Calculated properties

We ran r2SCAN meta-GGA on RhPt₂Al₂ (No. 139) and found that its energy relative to competing phases is 31 meV per atom and its electronic DOS g(E_F) is 0.21 per eV per atom.
When Zn2SnON2 (Cmc21) is calculated with r2SCAN meta-GGA, the E_form is -0.6 eV/atom.